GeSi3 (P3m1)
functional: CHGNet 0.3.0 (machine-learned potential)
atomic volume: 21 A^3/atom

ordered HfSn0.5Si0.5O4 (I-4m2)
functional: AM05
remark: doubtful
directionally averaged hole effective mass (harmonic mean): 3.569 m₀

orthorhombic perovskite BaTiO3, (001) in-plane biaxial strain of -2.4%, no out-of-plane cell relaxation
functional: GW (G0W0 from PBE)
calculated smallest direct gap: 3.720 eV
observed: unstrained BaTiO3 (tetragonal, P4mm): smallest direct gap = 3.05 eV (single crystal, 298 K, from k^2 extrapolation, optical absorption edge)

ordered TiPtSi0.5Ge0.5 (P-4m2), -1.2% [100] uniaxial strain
functional: GW (G0W0 from PBEsol)
calculated bandgap energy: 1.2 eV

laffittite (AgHgAsS3), +0.5% (001) biaxial strain
functional: PBE+D3
directionally averaged hole effective mass (harmonic mean): 1.179 m₀

ordered Sn0.5Si0.5O2 (C2221)
functional: SevenNet-l3i5 (machine-learned potential)
GH: 15.95 GPa
E_VRH: 29.36 GPa
maximum phonon frequency at Γ (simulation cell): 997.1 1/cm

LaYAl2O6 (R32)
functional: LAK
formation enthalpy: -3.6 eV/atom

hexagonal BN, +5.4% [1-100]/[11-20] shear strain
functional: GFN1-xTB (tight binding)
conduction-band effective mass: 0.72 m₀

SnSi3CGe3 (Pm)
functional: PET-OMat-S (machine-learned potential)
atomic volume: 20 A^3/atom

NaAlSiO4 (P63)
functional: r2SCAN
density: 2.436 g/cc
mean NN distance: 1.748 Å
a-axis length: 5.037 Å
unit-cell edge length c: 8.817 Å
mean bond length between the Na site and its 9 nearest neighbours: 2.824 Å
observed: NaAlSiO4 (nepheline (hexagonal), P63): density = 2.61 g/cm³

Ga4P3As (P-4m2), -1.6% biaxial strain in the (001) plane
functional: GFN1-xTB (tight binding)
atomic volume: 22 A^3/atom

Ni3Al5 (P4/mmm), -2% biaxial strain in the (001) plane
functional: PBEsol
a-axis length: 3.761 Å
unit-cell edge length c: 7.110 Å
density: 5.133 g/cc
mean NN distance: 2.529 Å
shortest Al–neighbor distance in the first coordination shell: 2.485 Å
distance from aluminum to the furthest atom in its first coordination sphere: 2.695 Å